Simulation summary

Task: estimate the HSE06 result for C on N's site next to a vacancy of N in h-BN (P63/mmc) (at the measured lattice, charge +1, spin 1/2, about Cs symmetry).
Answer: net spin on all the B atoms 0.14 electrons, net spin on all the C atoms 0.60 electrons and net spin on all the N atoms 0.27 electrons